Computed values

tetragonal La₂Ag₄Zn₃Al [P4̄m2, No. 115]; DFT (r2SCAN) (remark: metallic, and in good metals electrons carry most of the heat); bulk over shear modulus 6.00; longitudinal sound speed 3.58 km/s; transverse sound speed 1.32 km/s; mean sound speed 1.50 km/s; Debye temperature 162 K; minimum lattice thermal conductivity 0.45 W/(m K)